Calculated properties

[r2SCAN] anatase TiO2 (space group I41/amd), vanadium incorporated on the Ti sublattice, total spin moment of 1 μB in the 0 charge state and 2 μB in the -1 charge state (remark: this method missed its lab check): (0/-) charge transition level above the VBM = 2.43 eV, (0/-) charge transition level below the CBM = 0.09 eV